When the Mg_Si–V_N pair in beta-Si₃N₄ (charge 0, spin 1/2, on the N site with 3 Si at a mean 1.73 Å, about Cs symmetry, nucleus: N with 3 Si at 1.69 to 1.77 Å, 4.64 Å from the atom with the most spin) is calculated with DD-PBE0 on HSE06 geometries (remark: this charge is never the stable one), the a_iso(¹⁴N) is 14.7 MHz, the b(¹⁴N) in A∥ = a + 2b is 2.52 MHz, the ¹⁴N quadrupole coupling constant e²qQ/h is -2.01 MHz and the Voronoi spin population of the atom is 0.048 electrons.

We ran r2SCAN on HSE06 geometries on the C_N–V_O pair in Si₂N₂O (space group Cmc2₁) (charge 0, spin 1/2, about C1 symmetry, nucleus: N with 3 Si at 1.72 to 1.73 Å, 2.8 Å from the atom with the most spin) (remark: in a test radical the isotropic part was over 25% off the all-electron value) and found that its a_iso(¹⁴N) is 8.84 MHz and its b(¹⁴N) in A∥ = a + 2b is 2.17 MHz.

When the V_Ga–Fᵢ pair in wurtzite GaN (charge -1, spin 1/2, about C1 symmetry, nucleus: N with 4 Ga at 1.94 to 1.96 Å, 2.92 Å from the atom with the most spin) is calculated with PBEsol on HSE06 geometries, the a_iso(¹⁴N) is 4.13 MHz, the b(¹⁴N) in A∥ = a + 2b is 1.95 MHz, the ¹⁴N quadrupole coupling constant e²qQ/h is -0.17 MHz and the Voronoi spin population of the atom is 0.037 electrons.

When the B_Al defect in 2H-AlN (charge +1, spin 1/2, about Cs symmetry, nucleus: N with 1 B at 1.53 Å and 3 Al at 1.96 to 1.98 Å, 3.21 Å from the atom with the most spin, mean of 2 alike) is calculated with DD-PBE0 on HSE06 geometries, the a_iso(¹⁴N) is 1.01 MHz, the b(¹⁴N) in A∥ = a + 2b is 0.98 MHz, the ¹⁴N quadrupole coupling constant e²qQ/h is -1.27 MHz and the Voronoi spin population of the atom is 0.015 electrons.

We ran r2SCAN on HSE06 geometries on the Nᵢ defect in 4H-SiC (4H polytype, charge +2, spin 1/2, about Cs symmetry, nucleus: N with 1 C at 1.27 Å and 2 Si at 1.84 Å, part of the defect and with the most spin) (remark: in a test radical the isotropic part was over 25% off the all-electron value) and found that its a_iso(¹⁴N) is 30.1 MHz and its b(¹⁴N) in A∥ = a + 2b is 25.7 MHz.

When the V_B defect in h-BN (space group P6₃/mmc) (at the measured lattice, charge -2, spin 1/2, about Cs symmetry, nucleus: N with 3 B at 1.43 to 1.47 Å, 2.47 Å from the atom with the most spin, mean of 2 alike) is calculated with HSE06, the a_iso(¹⁴N) is 7.41 MHz, the b(¹⁴N) in A∥ = a + 2b is 1.20 MHz, the ¹⁴N quadrupole coupling constant e²qQ/h is -0.06 MHz, the Voronoi spin population of the atom is 0.018 electrons, the s contribution to the site's PAW-sphere spin magnetisation is 0.003 electrons and the p-projected spin magnetization within the atom's PAW sphere is 0.014 electrons.

We ran HSE06 on the Au_Si–N_Si pair in diamond cubic Si (charge +1, spin 1/2, about C1 symmetry, nucleus: N with 3 Si at 1.85 to 1.86 Å, part of the defect, 4.39 Å from the atom with the most spin) and found that its a_iso(¹⁴N) is 0.00 MHz, its b(¹⁴N) in A∥ = a + 2b is 0.34 MHz, its ¹⁴N quadrupole coupling constant e²qQ/h is -2.99 MHz, its asymmetry parameter η is 0.02, its Voronoi spin population of the atom is 0.007 electrons and its p-projected spin magnetization within the atom's PAW sphere is 0.002 electrons.

When N on As's site next to a vacancy of Ga in zinc-blende GaAs (space group F-43m) (charge -2, spin 1/2, about C1 symmetry, nucleus: N with 3 Ga at 1.92 Å, part of the defect, 4.27 Å from the atom with the most spin) is calculated with PBEsol on HSE06 geometries, the a_iso(¹⁴N) is 0.04 MHz, the b(¹⁴N) in A∥ = a + 2b is 0.20 MHz, the ¹⁴N quadrupole coupling constant e²qQ/h is -3.31 MHz and the Voronoi spin population of the atom is 0.004 electrons.

When the N_O–V_O pair in wurtzite ZnO (space group P6₃mc) (charge +2, spin 1/2, about Cs symmetry, nucleus: N with 4 Zn at 1.88 to 2.07 Å, part of the defect and with the most spin) is calculated with DD-PBE0 on HSE06 geometries, the a_iso(¹⁴N) is 19.7 MHz, the b(¹⁴N) in A∥ = a + 2b is 31.6 MHz, the ¹⁴N quadrupole coupling constant e²qQ/h is 5.13 MHz and the Voronoi spin population of the atom is 0.684 electrons.

We ran DD-PBE0 on HSE06 geometries on N on O's site next to N on O's site in alpha-quartz SiO2 (space group P3221) (charge +1, spin 1/2, about C1 symmetry, nucleus: N with 1 N at 1.38 Å and 2 Si at 1.85 to 1.86 Å, part of the defect, 1.38 Å from the atom with the most spin) and found that its a_iso(¹⁴N) is 27.9 MHz, its b(¹⁴N) in A∥ = a + 2b is 25.3 MHz, its ¹⁴N quadrupole coupling constant e²qQ/h is 3.92 MHz and its Voronoi spin population of the atom is 0.462 electrons.

We ran DD-PBE0 on HSE06 geometries on Al on Ga's site next to N on O's site in InGaZnO4 (space group P2/m) (Ga and Zn ordered in rows, charge +2, spin 1/2, on the O site with 2 Ga and 2 Zn at a mean 1.99 Å, about Cs symmetry, nucleus: N with 1 O at 1.37 Å, 1 Al at 1.85 Å and 2 Zn at 2.11 to 2.12 Å, part of the defect and with the most spin) and found that its a_iso(¹⁴N) is 17.6 MHz, its b(¹⁴N) in A∥ = a + 2b is 28.2 MHz, its ¹⁴N quadrupole coupling constant e²qQ/h is -6.44 MHz and its Voronoi spin population of the atom is 0.520 electrons.